First-principles data

Q: What does PET-OMat-S (machine-learned potential) give for CoNi5Al2 [I4/mmm]?
A: The min. optical phonon freq. at Γ (imag. as negative) is 131.6 cm⁻¹.

Task: estimate the HSE06 result for molybdenum chromium titanium nitride (Mo2CrTiN4) [#164].
Answer: min. optical phonon freq. at Γ (imag. as negative) 138.1 cm⁻¹

Q: What does PBEsol give for the Rh-Cu compound Rh8Cu [#139]?
A: The min. optical phonon freq. at Γ (imag. as negative) is 140.6 cm⁻¹.

Task: estimate the SevenNet-l3i5 (machine-learned potential) result for titanium indium fluoride (TiInF6) [#166].
Answer: min. optical phonon freq. at Γ (imag. as negative) -99.76 cm⁻¹

Task: estimate the r2SCAN+D3(BJ) result for C8H6BrN3O2 [#2] (at a pressure of 1 GPa).
Answer: min. optical phonon freq. at Γ (imag. as negative) 50.18 cm⁻¹

Task: estimate the MACE-MPA-0 (machine-learned potential) result for magnesium cadmium zinc telluride (MgCdZnTe3) [#186].
Answer: min. optical phonon freq. at Γ (imag. as negative) 18.73 cm⁻¹

Task: estimate the PET-OMat-S (machine-learned potential) result for epsilon-FeSi [P213] (at 4 GPa).
Answer: min. optical phonon freq. at Γ (imag. as negative) 212.8 cm⁻¹

Task: estimate the MACE-MPA-0 (machine-learned potential) result for the Nb-W-Mo compound Nb3W3Mo2 [#35].
Answer: min. optical phonon freq. at Γ (imag. as negative) 38.75 cm⁻¹

Q: What does LDA give for cobalt gallium selenide (Co2Ga2Se5) [#164] (remark: doubtful)?
A: The min. optical phonon freq. at Γ (imag. as negative) is 22.60 cm⁻¹.

Q: What does PET-OMat-S (machine-learned potential) give for BaMoPO6 [P312]?
A: The min. optical phonon freq. at Γ (imag. as negative) is 94.29 cm⁻¹.

Task: estimate the WC result for MgGeH6 [#148].
Answer: min. optical phonon freq. at Γ (imag. as negative) 195.4 cm⁻¹

Task: estimate the HSE06 result for AgBGe4N4 [P-43m].
Answer: min. optical phonon freq. at Γ (imag. as negative) -34.68 cm⁻¹

Q: What does PET-OMat-S (machine-learned potential) give for GaAl5P5Sb [#156]?
A: The min. optical phonon freq. at Γ (imag. as negative) is 45.88 cm⁻¹.

Q: What does PET-OMAD-S (machine-learned potential) give for the Ca-Pd-Cu compound Ca5PdCu4 [#123]?
A: The min. optical phonon freq. at Γ (imag. as negative) is 44.08 cm⁻¹.

Q: What does HSE06+D3(BJ) give for C2As2F12N2Te4 [#14]?
A: The min. optical phonon freq. at Γ (imag. as negative) is 21.70 cm⁻¹.

Task: estimate the MACE-MPA-0 (machine-learned potential) result for barium titanium molybdenum oxide (Ba2TiMoO6) [#225].
Answer: min. optical phonon freq. at Γ (imag. as negative) -91.57 cm⁻¹

Q: What does PBEsol give for cadmium aluminum boride (CdAl2B6) [#191]?
A: The min. optical phonon freq. at Γ (imag. as negative) is 169.6 cm⁻¹.

Task: estimate the PBEsol result for the Ir-Ru-Zn-Ga compound IrRuZnGa [#216].
Answer: min. optical phonon freq. at Γ (imag. as negative) 135.3 cm⁻¹

Task: estimate the PBEsol result for LiIrGe2O6 [#146].
Answer: min. optical phonon freq. at Γ (imag. as negative) 174.8 cm⁻¹

Task: estimate the PBEsol result for the Sc-Rh-Tl-Al compound Sc2Rh4TlAl [#123].
Answer: min. optical phonon freq. at Γ (imag. as negative) 106.5 cm⁻¹

Task: estimate the HSE06 result for lutetium scandium oxide (Lu2ScO2) [#139].
Answer: min. optical phonon freq. at Γ (imag. as negative) 77.78 cm⁻¹

Task: estimate the MEAM (force field) result for L10 NiFe [#123] (ε = +2.25% along [110], all other strain components zero).
Answer: min. optical phonon freq. at Γ (imag. as negative) 147.2 cm⁻¹

Task: estimate the r2SCAN result for WO3 [P6/mmm] (remark: doubtful).
Answer: min. optical phonon freq. at Γ (imag. as negative) -301.9 cm⁻¹

Q: What does EAM (force field) give for the Co-Pt-Pd-Ni compound Co3Pt2PdNi2 [#47]?
A: The min. optical phonon freq. at Γ (imag. as negative) is 90.25 cm⁻¹.